First-principles data

crystal, symmetry, theory, calculated energy gap [eV], experiment
K₃NaZn₁₂O₁₄, Pm, HSE06 hybrid DFT, 2.23, -
Na₂Mo₂O₇, Cmce, HSE06 hybrid DFT, 4.58, -
perovskite LaRhO₃, -, HSE06 hybrid DFT, 2.13, "band gap = 1.6 eV (perovskite, approximate value)"
La₅Si₄, P4₁2₁2, r2SCAN meta-GGA, 0.00, -